{"compound": "SbP2", "space_group": "C2/m", "method": "r²SCAN+rVV10", "formation energy [eV/atom]": 0.10}
{"compound": "Y3TaN4", "space_group": "Cmmm", "method": "r²SCAN", "formation energy [eV/atom]": -1.74}